DFT results

According to r²SCAN+rVV10, C4H5IN4O2 [P-1] has an average partial charge on carbon by Bader partitioning of 0.38 e, an average partial charge on hydrogen by Bader partitioning of 0.06 e, an average partial charge on oxygen by Bader partitioning of -0.49 e, an average partial charge on nitrogen by Bader partitioning of -0.30 e and an average partial charge on iodine by Bader partitioning of 0.40 e.
At the DFT-r2SCAN level, NaTl3Cr2O8 [P-3m1] shows a volume of 16 Å³/atom.